Computed values

Nb3P (I-42m) / PET-OMat-S (machine-learned potential) / formation energy: -0.6 eV per atom
TlTaSe4 (#187) / r2SCAN+D3(BJ) / formation energy: -0.3 eV per atom
Si5GeP8 (Pm) / r²SCAN / formation energy: 0.0 eV per atom
TaNbN2 (Imm2) / rSCAN (remark: doubtful: it includes the strain energy of another functional's geometry) / formation energy: -1.4 eV per atom